{"compound": "Hf5Co4Zn", "space_group": "P4/mmm", "method": "DFT-PBEsol", "transverse speed of sound in a polycrystal [km/s]": 1.998, "elastic Debye temperature [K]": 267.9}
{"compound": "AlAs₂Ga₄P₃", "space_group": "R3m, #160", "method": "DFT-PBEsol", "transverse speed of sound in a polycrystal [km/s]": 3.323, "elastic Debye temperature [K]": 397.1}
{"compound": "As₂Au₃Ba₆Sb", "space_group": "Immm, #71", "method": "PET-OMat-S (machine-learned potential)", "transverse speed of sound in a polycrystal [km/s]": 1.561, "elastic Debye temperature [K]": 160.1}
{"compound": "Cd₃Se₂Te₃Zn₂", "space_group": "Cm, #8", "method": "PET-MAD-S 1.6 (machine-learned potential)", "transverse speed of sound in a polycrystal [km/s]": 1.753, "elastic Debye temperature [K]": 188.8}
{"compound": "AgGaInNaTe₄", "space_group": "I4̄, #82", "method": "DFT-PBEsol", "transverse speed of sound in a polycrystal [km/s]": 1.324, "elastic Debye temperature [K]": 138.6}
{"compound": "Al5P4Sb", "space_group": "I-4", "method": "DFT-PBEsol", "transverse speed of sound in a polycrystal [km/s]": 3.798, "elastic Debye temperature [K]": 449.9}
{"compound": "Ca₂Ge₂P₂PdRh₃", "space_group": "C2, #5", "method": "MACE-MPA-0 (machine-learned potential)", "transverse speed of sound in a polycrystal [km/s]": 2.543, "elastic Debye temperature [K]": 326.7}
{"compound": "ordered Hf₀.₂₅Zr₀.₇₅Re₂", "space_group": "P3m1, #156", "method": "PET-MAD-S 1.6 (machine-learned potential)", "transverse speed of sound in a polycrystal [km/s]": 1.393, "elastic Debye temperature [K]": 181.4}
{"compound": "Al₄Co₆Ir₄NiPt", "space_group": "Fmmm, #69", "method": "MACE-MPA-0 (machine-learned potential)", "transverse speed of sound in a polycrystal [km/s]": 2.340, "elastic Debye temperature [K]": 334.6}
{"compound": "InN₄Sc₂Y", "space_group": "Imma, #74", "method": "DFT-PBEsol", "transverse speed of sound in a polycrystal [km/s]": 4.616, "elastic Debye temperature [K]": 659.1}
{"compound": "CuNiV2O7", "space_group": "Cc", "method": "MACE-MPA-0 (machine-learned potential)", "transverse speed of sound in a polycrystal [km/s]": 2.633, "elastic Debye temperature [K]": 365.0}
{"compound": "AsCuK₂PRb₃", "space_group": "R3m, #160", "method": "DFT-PBEsol", "transverse speed of sound in a polycrystal [km/s]": 1.632, "elastic Debye temperature [K]": 172.8}
{"compound": "Fe₈Hf₅In₂Zr", "space_group": "C2/m, #12", "method": "PET-OMat-S (machine-learned potential)", "transverse speed of sound in a polycrystal [km/s]": 2.716, "elastic Debye temperature [K]": 363.1}
{"compound": "HfZrCoSi2", "space_group": "I-4m2", "method": "DFT (r2SCAN)", "transverse speed of sound in a polycrystal [km/s]": 2.425, "elastic Debye temperature [K]": 318.1}
{"compound": "AgAu₂Cu₂Ni₄", "space_group": "Cm, #8", "method": "MACE-MPA-0 (machine-learned potential)", "transverse speed of sound in a polycrystal [km/s]": 2.033, "elastic Debye temperature [K]": 285.4}
{"compound": "Sc2Ta5VRu8", "space_group": "I4/mmm", "method": "PET-OMat-S (machine-learned potential)", "transverse speed of sound in a polycrystal [km/s]": 2.533, "elastic Debye temperature [K]": 337.7}
{"compound": "In4Ga2ScAlO12", "space_group": "P1", "method": "MACE-MPA-0 (machine-learned potential)", "transverse speed of sound in a polycrystal [km/s]": 2.181, "elastic Debye temperature [K]": 312.7}
{"compound": "Cs₂LiNaSeTe", "space_group": "I2₁2₁2₁, #24", "method": "PET-OMat-S+D3(BJ) (machine-learned potential)", "transverse speed of sound in a polycrystal [km/s]": 1.472, "elastic Debye temperature [K]": 151.3}
{"compound": "ScGaAlP3", "space_group": "C222", "method": "PET-OMAD-S (machine-learned potential)", "transverse speed of sound in a polycrystal [km/s]": 2.606, "elastic Debye temperature [K]": 312.2}
{"compound": "Zr4TiO5", "space_group": "C2/m", "method": "MACE-MPA-0 (machine-learned potential)", "transverse speed of sound in a polycrystal [km/s]": 3.094, "elastic Debye temperature [K]": 435.8}
{"compound": "Al₄SSe₃Te₂", "space_group": "Cm, #8", "method": "PET-OMAD-S+D3(BJ) (machine-learned potential)", "transverse speed of sound in a polycrystal [km/s]": 2.255, "elastic Debye temperature [K]": 252.1}
{"compound": "BiO₈SbSc₂", "space_group": "Cmmm, #65", "method": "DFT-PBEsol", "transverse speed of sound in a polycrystal [km/s]": 3.657, "elastic Debye temperature [K]": 525.8}
{"compound": "As₃Ca₃Mg₆PSb₂", "space_group": "P31m, #157", "method": "PET-OMAD-S+D3(BJ) (machine-learned potential)", "transverse speed of sound in a polycrystal [km/s]": 3.132, "elastic Debye temperature [K]": 362.5}
{"compound": "Ag₃Cu₃NiZn", "space_group": "Amm2, #38", "method": "MACE-MPA-0 (machine-learned potential)", "transverse speed of sound in a polycrystal [km/s]": 1.916, "elastic Debye temperature [K]": 263.6}
{"compound": "Al₃As₂GaSb₂", "space_group": "Amm2, #38", "method": "PET-OMat-S (machine-learned potential)", "transverse speed of sound in a polycrystal [km/s]": 2.790, "elastic Debye temperature [K]": 308.3}
{"compound": "AlCsH₂", "space_group": "Cmcm, #63", "method": "DFT-PBEsol", "transverse speed of sound in a polycrystal [km/s]": 1.589, "elastic Debye temperature [K]": 186.4}
{"compound": "La6Li6BiSb7", "space_group": "R3", "method": "MACE-MPA-0 (machine-learned potential)", "transverse speed of sound in a polycrystal [km/s]": 2.082, "elastic Debye temperature [K]": 231.6}
{"compound": "Pd₁₆ScZr", "space_group": "C2/m, #12", "method": "PET-MAD-S 1.6 (machine-learned potential)", "transverse speed of sound in a polycrystal [km/s]": 2.175, "elastic Debye temperature [K]": 292.4}
{"compound": "AuCsSeTe₂", "space_group": "C2/c, #15", "method": "DFT-PBEsol", "transverse speed of sound in a polycrystal [km/s]": 1.000, "elastic Debye temperature [K]": 102.5}
{"compound": "Al3GaS2Se4", "space_group": "P1", "method": "PET-MAD-S 1.6 (machine-learned potential)", "transverse speed of sound in a polycrystal [km/s]": 2.470, "elastic Debye temperature [K]": 281.0}
{"compound": "Ba2SrMg3O6", "space_group": "C2", "method": "rigid-ion Morse (force field)", "transverse speed of sound in a polycrystal [km/s]": 2.394, "elastic Debye temperature [K]": 312.8}
{"compound": "Ag₆CuPt₇", "space_group": "Amm2, #38", "method": "EAM (force field)", "transverse speed of sound in a polycrystal [km/s]": 1.744, "elastic Debye temperature [K]": 234.7}